{"formula": "AgMg(110) on a NbN(110) substrate", "xc": "r2SCAN+rVV10", "spacing [Å]": 2.26}
{"formula": "Co(0001) on a corundum-structured Ga2O3(0001) substrate", "xc": "r2SCAN+rVV10", "spacing [Å]": 2.08}
{"formula": "Cu(111) on a CaZrO3(001) substrate", "xc": "r2SCAN+rVV10", "spacing [Å]": 1.83}
{"formula": "Sn(100) on CaO(001) (rock salt structure)", "xc": "r2SCAN+rVV10", "spacing [Å]": 2.95}
{"formula": "CuAu(101) on a Sc2O3(110) substrate", "xc": "r2SCAN+rVV10", "spacing [Å]": 2.07}
{"formula": "Pb(111) on an YF3(010) substrate", "xc": "r2SCAN+rVV10", "spacing [Å]": 3.07}
{"formula": "Cu(001) on a Hf-terminated SrHfO3(010) substrate", "xc": "r2SCAN+rVV10", "spacing [Å]": 1.95}
{"formula": "Cu(001) on a LiTaO3(10−10) substrate", "xc": "r2SCAN+rVV10", "spacing [Å]": 1.69}